DFT results

r²SCAN+rVV10 gives a pseudomorphic Cu overlayer on Pd(111) (1 ML thick) (remark: the program warned about an electronic state; the slab's magnetism may be an artefact) a work function of 4.74 eV, a d_min between first-ML atoms and substrate Pd of 2.58 Å, an average Bader charge of the first-layer atoms of 0.10 e, a magnitude of the Hirshfeld spin moment per top-layer atom of 0.01 Bohr magnetons and a top-layer εd relative to EF of -1.87 eV.
rev-vdW-DF2 predicts that an adlayer of atomic O on Al/Ir-terminated IrAl(110) (1.02 nm² cell) (remark: the surface itself rearranges) has a work function Φ at 13.7 nm⁻² of 5.71 eV, a mean Bader partial charge summed over each adsorbate, at 13.7 adsorbates per square nanometer of -1.36 e, a work function Φ at 15.6 nm⁻² of 5.80 eV and a mean Bader partial charge summed over each adsorbate, at 15.6 adsorbates per square nanometer of -1.36 e.
RPBE on rescaled r²SCAN geometries predicts that a free-standing 0.39 nm thick (100) film of Ir (Fm-3m) (2 atomic layers) (remark: this method missed its lab check on elements' work functions; the relaxation wasn't fully converged) has a work function of 5.54 eV.
r²SCAN+rVV10 gives initially bare Rh(100), after adsorbing 7.0 O per nm² (1.15 nm² cell) (remark: its electronic state is in doubt; this method missed its lab check on level shifts) a work function of 5.78 eV and a work function shift with respect to the unmodified surface of 0.57 eV.
r²SCAN+rVV10 gives Ni adatom (single atom) on defect-free freestanding graphene (initial adsorption site, periodic layer of 72 atoms per supercell) a work function on the side with the atom of 3.87 eV.
rev-vdW-DF2 gives NH adsorbed on Co/Si-terminated CoSi(100) (slab area 1.17 × 10⁻¹⁴ cm² per cell) (remark: the surface itself rearranges) a work function Φ at 17.9 nm⁻² of 3.87 eV, a mean Bader partial charge summed over each adsorbate, at 17.9 adsorbates per square nanometer of -1.21 e, a work function Φ at 20.5 nm⁻² of 4.39 eV and a mean Bader partial charge summed over each adsorbate, at 20.5 adsorbates per square nanometer of -1.14 e.
r²SCAN+rVV10 gives a pseudomorphic Ni overlayer on Ti(0001) (1 ML thick) (remark: the slab's magnetism may be an artefact) a work function of 4.06 eV, a d_min between first-ML atoms and substrate Ti of 2.44 Å, a magnitude of the Hirshfeld spin moment per top-layer atom of 0.00 Bohr magnetons and a top-layer εd relative to EF of -1.48 eV.
r²SCAN on rescaled PBEsol geometries gives a free-standing (110) slab, 1.2 nm thick, of CoAl (Pm-3m) (slab of 6 atomic layers, ordered N adlayer (8.9 atoms/nm²) on the top surface) (remark: this method missed its lab check on elements' work functions) a work function Φ averaged over both faces of 5.26 eV.
PBEsol on rescaled r²SCAN geometries predicts that a free-standing 1.84 nm thick (111) film of Al (Fm-3m) (8 atomic layers) (remark: this method missed its lab check on elements' work functions) has a work function of 4.14 eV.
rev-vdW-DF2 predicts that the OH adsorbate layer on the Si termination of ZrSi2(021) (axis convention c < a < b) (slab area 0.92 × 10⁻¹⁴ cm² per cell) (remark: the surface itself rearranges; at best metastable in rev-vdW-DF2) has a work function Φ at 13.1 nm⁻² of 3.56 eV and a mean Bader partial charge summed over each adsorbate, at 13.1 adsorbates per square nanometer of -0.80 e.
PBEsol on rescaled r²SCAN geometries gives a free-standing 0.8 nm diameter [2-1-10] nanowire of Ru (P63/mmc) (10 atoms per repeat) (remark: this method missed its lab check on elements' work functions) a work function of 4.73 eV.
r²SCAN+rVV10 predicts that a pseudomorphic Al overlayer on Pt(111) (1 ML thick) (remark: the slab's magnetism may be an artefact) has a work function of 4.69 eV, a d_min between first-ML atoms and substrate Pt of 2.60 Å, an average Bader charge of the first-layer atoms of 1.01 e and a magnitude of the Hirshfeld spin moment per top-layer atom of 0.00 Bohr magnetons.
rev-vdW-DF2 predicts that Si-terminated hexagonal MoSi2(10-11) covered with atomic carbon (slab area 1.07 × 10⁻¹⁴ cm² per cell) (remark: the surface itself rearranges; lies above a mixture of thinner and denser layers in rev-vdW-DF2) has a work function Φ at 9.4 nm⁻² of 4.50 eV and a mean Bader partial charge summed over each adsorbate, at 9.4 adsorbates per square nanometer of -2.24 e.
PBEsol on rescaled r²SCAN geometries predicts that an unsupported nanowire of diameter 1.56 nm with its axis along [100], made of Au (Fm-3m) (45 atoms per unit cell) (remark: this method missed its lab check on elements' work functions) has a work function of 5.10 eV.
rev-vdW-DF2 predicts that an adlayer of atomic Nb on Si-terminated NbSi2(10-12) (1.53 nm² cell) (remark: the surface itself rearranges; at best metastable in rev-vdW-DF2; lies above a mixture of thinner and denser layers in rev-vdW-DF2; may be far too high, as forms that rebuild the surface were set aside) has a work function Φ at 11.7 nm⁻² of 3.92 eV and a mean Bader partial charge summed over each adsorbate, at 11.7 adsorbates per square nanometer of 0.31 e.
r2SCAN gives a free-standing (111) slab, 0.71 nm thick, of Al3Sc (Pm-3m) (thickness of 3 atomic planes) (remark: this method missed its lab check on elements' work functions) a work function of 4.24 eV.
rev-vdW-DF2//r²SCAN+rVV10 gives TiN(111), with a full layer of O in the places of the next N, after adsorbing 6.5 F per nm² (periodic surface cell, 0.93 nm² in area) (remark: a rebuilt layer, which a real surface needn't reach) a work function of 6.49 eV and a work function shift with respect to the unmodified surface of 0.68 eV.
r²SCAN+rVV10 predicts that a pseudomorphic Fe overlayer on Au(100) (3 ML) has a work function of 3.79 eV, a d_min between first-ML atoms and substrate Au of 2.68 Å, an average Bader charge of the first-layer atoms of 0.40 e, a magnitude of the Hirshfeld spin moment per top-layer atom of 3.24 Bohr magnetons and a top-layer εd relative to EF of -1.65 eV.
rev-vdW-DF2//r²SCAN+rVV10 gives Ni(100) + 8.3 H/nm² (adsorbed on the bare surface) (periodic surface cell, 0.96 nm² in area) (remark: its electronic state is in doubt; r2SCAN+rVV10 missed its lab check on level shifts) a work function of 5.27 eV and a work function shift with respect to the unmodified surface of 0.08 eV.
r²SCAN+rVV10 gives a pseudomorphic Pt overlayer on Ta(100) (1 ML thick) a work function of 4.90 eV, a d_min between first-ML atoms and substrate Ta of 2.68 Å, an average Bader charge of the first-layer atoms of -1.06 e, a magnitude of the Hirshfeld spin moment per top-layer atom of 0.00 Bohr magnetons and a top-layer εd relative to EF of -3.08 eV.
rev-vdW-DF2 predicts that molybdenum (111) substrate carrying an adsorbed layer of atomic hydrogen (slab area 1.2 × 10⁻¹⁴ cm² per cell) has a work function Φ at 17.5 nm⁻² of 4.57 eV and a mean Bader partial charge summed over each adsorbate, at 17.5 adsorbates per square nanometer of -0.38 e.
r²SCAN+rVV10 predicts that a pseudomorphic Fe overlayer on Cu(110) (2 ML) has a work function of 3.92 eV, a d_min between first-ML atoms and substrate Cu of 2.57 Å, an average Bader charge of the first-layer atoms of 0.11 e, a magnitude of the Hirshfeld spin moment per top-layer atom of 3.16 Bohr magnetons and a top-layer εd relative to EF of -1.43 eV.
RPBE on rescaled r²SCAN geometries predicts that a free-standing (001) slab, 1.07 nm thick, of TiSi2 (Fddd) (a < b < c setting, 5 atomic planes, ordered N adatoms on the top face, coverage 5.1 nm⁻²) (remark: this method missed its lab check on elements' work functions) has a work function Φ averaged over both faces of 3.90 eV.
rev-vdW-DF2 predicts that O adatoms on the Si-terminated (011) surface of PtSi (axes b < a < c) (slab area 1.58 × 10⁻¹⁴ cm² per cell) (remark: the surface itself rearranges; lies above a mixture of thinner and denser layers in rev-vdW-DF2; may be far too high, as forms that rebuild the surface were set aside) has a work function Φ at 10.1 nm⁻² of 6.19 eV and a mean Bader partial charge summed over each adsorbate, at 10.1 adsorbates per square nanometer of -1.46 e.
PBEsol on rescaled r²SCAN geometries predicts that an unsupported nanowire of diameter 1.01 nm with its axis along [110], made of CoSi2 (Fm-3m) (24 atoms per unit cell, composition Co8Si16) (remark: this method missed its lab check on elements' work functions; run without spin, though it may be magnetic) has a work function of 4.71 eV.
rev-vdW-DF2 predicts that an adlayer of atomic O on Al/Rh-terminated RhAl(110) (1.01 nm² cell) (remark: the surface itself rearranges; at best metastable in rev-vdW-DF2; lies above a mixture of thinner and denser layers in rev-vdW-DF2; may be far too high, as forms that rebuild the surface were set aside) has a work function Φ at 13.8 nm⁻² of 5.75 eV and a mean Bader partial charge summed over each adsorbate, at 13.8 adsorbates per square nanometer of -1.38 e.
r2SCAN gives a free-standing (110) slab, 3.96 nm thick, of CuAl2 (I4/mcm) (atomic layers: 37, termination: Al on both faces, as-cut spacing to next Al layer: 1.35 Å) (remark: this method missed its lab check on elements' work functions) a work function of 4.50 eV.
rev-vdW-DF2 gives an adlayer of SiCl on Co(0001) (0.85 nm² cell) (remark: at best metastable in rev-vdW-DF2; a forced packing, past saturation) a work function Φ at 11.8 nm⁻² of 5.19 eV, a mean Bader partial charge summed over each adsorbate, at 11.8 adsorbates per square nanometer of 0.23 e, a work function Φ at 12.9 nm⁻² of 5.11 eV and a mean Bader partial charge summed over each adsorbate, at 12.9 adsorbates per square nanometer of 0.24 e.
r²SCAN+rVV10 predicts that pseudomorphic Ni on Ir(100) (3 monolayers) has a work function of 4.73 eV, a d_min between first-ML atoms and substrate Ir of 2.57 Å, an average Bader charge of the first-layer atoms of 0.14 e, a magnitude of the Hirshfeld spin moment per top-layer atom of 0.86 Bohr magnetons and a top-layer εd relative to EF of -1.57 eV.
rev-vdW-DF2 gives a C6H6 adlayer on the Al-terminated γ-TiAl(110) surface (slab area 1.37 × 10⁻¹⁴ cm² per cell) a work function Φ at 0.7 nm⁻² of 4.04 eV, a mean Bader partial charge summed over each adsorbate, at 0.7 adsorbates per square nanometer of -0.04 e, a work function Φ at 1.5 nm⁻² of 3.92 eV, a mean Bader partial charge summed over each adsorbate, at 1.5 adsorbates per square nanometer of -0.05 e, a work function Φ at 2.2 nm⁻² of 3.87 eV and a mean Bader partial charge summed over each adsorbate, at 2.2 adsorbates per square nanometer of -0.05 e.
rev-vdW-DF2 predicts that an adsorbed layer of bromine atoms on ScSi(010) (Sc/Si-terminated, unit cell with c < a < b) (slab area 1.16 × 10⁻¹⁴ cm² per cell) (remark: the program warned about an electronic state) has a work function Φ at 0.9 nm⁻² of 3.47 eV, a mean Bader partial charge summed over each adsorbate, at 0.9 adsorbates per square nanometer of -0.74 e, a work function Φ at 2.6 nm⁻² of 4.33 eV, a mean Bader partial charge summed over each adsorbate, at 2.6 adsorbates per square nanometer of -0.70 e, a work function Φ at 3.4 nm⁻² of 4.62 eV and a mean Bader partial charge summed over each adsorbate, at 3.4 adsorbates per square nanometer of -0.68 e.
RPBE on rescaled r²SCAN geometries gives a free-standing (110) slab, 0.21 nm thick, of RuSi (Pm-3m) (thickness of 1 atomic plane) (remark: this method missed its lab check on elements' work functions) a work function of 4.77 eV.